Computed values

Compound; Space group; System; Method; Result
PtPdSi2; Pmn21; +1% biaxial strain in the (010) plane; DFT (r2SCAN); "density of states within about 0.2 eV of the Fermi level 0.256 states/eV per atom; energy relative to the unstrained cell 2.832 meV/atom; mean in-plane stress, positive in tension 3.075 GPa"
Ga2AlNAs2; Imm2; -; DFT (PBE); density of states within about 0.2 eV of the Fermi level 0.026 states/eV per atom
CSi; Imm2; -; DFT (PBEsol); density of states within about 0.2 eV of the Fermi level 0.211 states/eV per atom
InNaO; P4/mmm; -0.75% biaxial strain in the (001) plane; DFT (PBE); "density of states within about 0.2 eV of the Fermi level 0.220 states/eV per atom; mean Fermi velocity 5.356 10⁵ m/s; energy relative to the unstrained cell 0.650 meV/atom; mean in-plane stress, positive in tension -0.609 GPa"